Calculated properties

OH adsorbed on the Si-terminated NbSi₂(101̄2) surface pre-covered by 13.7 O nm⁻², A = 1.53 nm² / RPBE//rev-vdW-DF2 (remark: the same calculation in rev-vdW-DF2 missed its lab check on clean surfaces; the surface itself rearranges; the layer has a lower arrangement that the search missed; may include a further rebuilding of the surface) / E_f (vs. H₂O(g), H₂(g)) -2.00 eV
TaP [I4₁md, No. 109], freestanding 0.57-nm-thick (001)-oriented thin film, non-symmetric slab, 4 layers of atoms, tantalum-terminated upper face decorated with ordered oxygen adatoms (9 nm⁻²), at 300 K, current parallel to the less resistive <100> axis in the film plane / RPBE on rescaled r²SCAN geometries (remark: not checked against measurements) / width-normalised Sharvin conductance G_Sh/W 4.03 G₀/nm / ballistic conductance per unit cross-sectional area 0.544 ×10¹⁵ S/m² / ballistic conductance per unit area relative to bulk 10.8 / σ/σ_bulk in the constant relaxation time approximation with τ = τ_bulk 11.4
rutile SnO₂, point defect Cu_Sn, total spin moment of 4 μB in the +1 charge state and 3 μB in the 0 charge state, with a metastable structure in the 0 charge state / DD-r²SCAN (remark: the spin is unsure; such values missed their lab check) / luminescence band width at 0 K for capture of an electron by the defect with charge +1 0.49 eV
amorphous ternary oxide containing gallium and zinc in a mole ratio of 5 to 1, O atom (neighbours Ga at 1.87 Å (which has 5 O), Zn at 1.90 Å (3 O), Ga at 1.92 Å (6 O)), melt-quench model no. 4, without defects, 1 eV smearing, energy calibration from the experimental ZnO peak position / r²SCAN with a full core hole (remark: such values missed their lab check; a learned potential made the glass) / rising-edge energy at 0.25 Mb in the O K-edge absorption spectrum 532.66 eV / O K-edge XAS centroid (528–548 eV) 539.01 eV / 1st peak energy in O K-XANES (of 3 peaks) 535.0 eV / O K-edge XAS peak position (peak 2 of 3) 538.2 eV / E_peak (O K-edge absorption, peak 3 of 3) 540.4 eV
TiSi [Pnma, No. 62], Re diffusion via vacancies, Ti-site substitution plus Ti vacancy, b < c < a cell convention / PBEsol on r²SCAN geometries (remark: the same calculation in r2SCAN missed its lab check) / activation energy of diffusion at a fixed vacancy concentration 3.19 eV
alpha-Al₂O₃ [R3̄c, No. 167], nearest-neighbor Hᵢ–Zn_Al pair, ground-state configuration in each charge state / DD-r²SCAN (remark: the supercell may bias an open shell's anisotropy; not checked against measurements) / biaxial strain coefficient of the formation energy ((001) plane, tensile strain positive) in charge state +1, Fermi energy at the valence-band maximum -173 meV/% / lowest slope of formation energy vs. tensile strain among defect orientations, uniaxial stress along [100], charge +1, Fermi level at the valence band maximum -102 meV/% / maximum strain derivative of the defect formation energy over orientations, uniaxial tension along [100], charge state +1, Fermi level at the VBM -31 meV/%
OH-terminated amorphous InGaZnO₄ (6.9 OH nm⁻²), band of the In-O stretch of OH bonded to Hf and In (one mode per cell) at the reacting site after the step O-HfCl3* + H2O → O-HfCl2(OH)* + HCl (earlier: HfCl4 binds at O-H and loses Cl as HCl), simulation cell of 1.2 nm² / DFT (PBEsol) (remark: not checked against measurements; one small patch, and a learned potential made the glass; other bonds also changed, which the equation doesn't show; the product may have lower forms; rough, from few k-points) / IR band intensity per simulation cell (sum over both field directions parallel to the surface) 200 km/mol
clean Cu(111), O atom (bonded to C and Hf; one of 2 alike) of intact adsorbed Hf(OtBu)4, surface coverage 0.67 nm⁻² / r²SCAN ΔSCF on r²SCAN+rVV10 geometries (remark: not checked against measurements) / core-level O 1s binding-energy shift (relative to O bonded to C and Hf in gaseous Hf(OtBu)4, after adding the adsorbate-free surface's work function) -0.39 eV / initial-state part of the O 1s shift (relative to O bonded to C and Hf in gaseous Hf(OtBu)4, after adding the adsorbate-free surface's work function) 1.24 eV / final-state (screening) part of the O 1s shift (relative to O bonded to C and Hf in gaseous Hf(OtBu)4, after adding the adsorbate-free surface's work function) -1.63 eV
zinc-blende GaP [F-43m], interstitial K / DD-RSH-CAM (remark: this charge state isn't settled) / shortest K–P bond length, q = -1 2.65 Å
gaseous GeH2(thf), name: dihydrido(tetrahydrofuran)germanium / binary-encounter-Bethe (BEB) theory on G0W0 levels//ωB97X-D3(BJ) (remark: not checked against measurements) / total electron ionization cross section at 8 eV 0.0223 Å² / total electron ionization cross section at 10 eV 0.776 Å² / total electron ionization cross section at 12 eV 1.78 Å² / total electron ionization cross section at 15 eV 3.75 Å² / total electron ionization cross section at 20 eV 7.51 Å² / total electron ionization cross section at 30 eV 12.9 Å²
ZnSe (F-43m) with 6.25% of the Se atoms replaced by Sb (1.4×10²¹ cm⁻³), periodic neutral impurities, r2SCAN lattice of the undoped host, spin-orbit coupling neglected / r2SCAN meta-GGA (remark: not checked against measurements; its carriers are neither clearly free nor bound; the valence band edge is ill-defined) / calculated ⟨E⟩ − E_VBM of the Sb p gap level 0.17 eV / calculated Sb p gap-state band bottom, measured from the valence-band maximum -0.07 eV / calculated upper bound of the Sb p-derived gap state, referenced to the valence band edge 0.48 eV / occupancy of the Sb p level in the band gap 86 % / Sb share of the in-gap Sb p level 39 %
reaction Ru(Me-amd)2(CO)2* → Ru(CH3NC(CH3)NCH2)(Me-amd)(CO)2* + H* on Ru(10-15) precovered with 5.9 Al per nm², 1.69 nm² cell, Me-amd: N,N'-dimethylacetamidinate / RPBE//rev-vdW-DF2 / forward activation barrier from the adsorbed reactant 0.84 eV / E_TS relative to the gas-phase reactant -0.20 eV
hydroxylated m-HfO₂(1̄11) with 2.3 terminal OH, 2.3 bridging OH and 2.3 H₂O per nm², surface Hf atom (bonded to 6 O, and to N of the adsorbate; 1.9 Å below the adsorbate-free surface's top heavy atom) beside the adsorbed product of the step O-H* + Sn(NMe2)4 → O-Sn(NMe2)3* + HNMe2, surface coverage 0.76 nm⁻² / r²SCAN ΔSCF on r²SCAN+rVV10 geometries (remark: its lab check passed, but had no case like this; its calibration, in a metal, may not carry over; the product may have lower forms; less sure for a transition metal in a compound) / E_B(Hf 4f7/2) (adsorbate-free surface E_vac = 0, calibrated to one experimental line) 20.95 eV
Si(111) surface with each topmost Si atom capped by a single OH, etch step (*Si)3Si(OH) + HBr(g) → (*Si)3SiBr + H2O(g) (HBr replacing OH), in-plane cell area of 1.15 nm² / r²SCAN+rVV10 (remark: a proton is already shared or passed in the adsorbed state) / change in zero-point energy upon adsorption, before reaction 0.11 eV
amorphous In-Ga oxide (In:Ga = 1:1), nearest metal to an H on metal at an O vacancy holding one H (charge +1) / HSE06 ΔSCF on r²SCAN geometries (remark: not checked against measurements; a learned potential made the glass; some sites include a lasting rearrangement of the glass) / Ga 2p ΔBE spread (1σ over the 17 selected sites that are Ga) 0.30 eV
thermal ALD of Co on Co(0001) from Co(iPr-amd)2, then H2O, doses: 10 Pa for 2 s then 100 Pa for 10 s, with 5 s purges, iPr-amd: N,N'-diisopropylacetamidinate / a mean-field microkinetic model on RPBE//rev-vdW-DF2 (worse than guessing on published processes) (remark: this model missed its lab check; the precursor already loosens a ligand as it lands; the model has no sink for the precursor's carbon, so any that stays limits growth; the precursor may be bound too weakly, as this method favours another spin; saturation is unsure, as dense layers rebuild the surface; no growth of Co, with solid Co3O4 favoured; that may be false, as this functional puts deposition too far uphill) / net Co growth per cycle at 400 °C 0.00 atoms/nm²